compound & symmetry & case & method & remark & result \\
\hline
solid Zn(C9H7N2)2 (C9H7N2 has SMILES c1ccc(-c2ccc[n-]2)nc1) & - & molecular crystal structure, sp. gr. P41212, primitive cell containing 4 f.u. & rev-vdW-DF2 & - & mass per unit volume 1.469 g/cm³; lattice constant a 8.149 Å; lattice constant c 23.953 Å \\
gaseous InMe2(NSi2H6)⁺ & - & doublet, cation of: (disilylamido)dimethylindium & ωB97X-D3(BJ) & - & In Hirshfeld charge 0.73 e; Hirshfeld charge on each CH3 ligand -0.05 e; Hirshfeld charge on the disilylamido ligand 0.36 e; integrated spin density on the In atom (Hirshfeld partitioning) 0.01; Hirshfeld spin population on each methyl ligand 0.01; Hirshfeld spin population on the disilylamido ligand 0.97 \\
amorphous In-Ga-Zn oxide (In:Ga:Zn = 1:3:6) & - & Ga atom (bonded to 4 O at 1.80 to 1.89 Å) (the higher in coupling of 2 such), defect-free, quenched sample 2 & HSE06 on r2SCAN geometries & such values missed their lab check; a learned potential made the glass & ⁷¹Ga C_Q 23.6 MHz \\
MoN & No. 62 & H$_\text{i}$, another low-energy site, H with 3 Mo and 4 N neighbors, 1.73 Å from the nearest ideal Mo lattice position & RPBE on rescaled r2SCAN geometries & not checked against measurements & energy above the r2SCAN ground-state configuration (H coordinated by 3 Mo and 4 N, ZPE not included) 0.00 eV \\
MoO2(acac)2 adsorbed on Mo(110) precovered with 11.4 Si per nm² & - & 1.75 nm² cell, acac: acetylacetonate & rev-vdW-DF2 & this method missed its lab check on clean surfaces; an adsorbed state may be short-lived; it binds differently on the clean surface & E$_{ads}$ − E$_{ads}$(clean surface), positive if weaker 2.86 eV \\
O$_3$ adsorption complex on clean Cu(100) & - & not dissociated, surface concentration 0.99E14 cm-2 & r2SCAN+rVV10 & this method missed its lab check; at best metastable, as a reacted form is lower in r2SCAN+rVV10 & adsorbate binding energy E$_b$ (more negative = stronger binding) -3.70 eV \\
orthorhombic HfO2(100) on amorphous Al2O3 & - & mean line of the regular Hf atoms inside the orthorhombic HfO2 in a stack & HSE06 ΔSCF & one small model of the interface & difference of the Hf 4f binding energy from that of gaseous HfF4 (the solid's counted from the valence band maximum of orthorhombic HfO2, and the gas's from the vacuum level) -11.66 eV \\
amorphous Al2O3 with 7.2 OH per nm² & - & band of the bend of OH bonded to three Al (the lower in wavenumber of 2 such; one mode per cell), 1.1 nm² cell & GGA-PBEsol & not checked against measurements; one small patch, and a learned potential made the glass; rough, from few k-points & IR intensity per cell summed over both in-plane directions 490 km/mol \\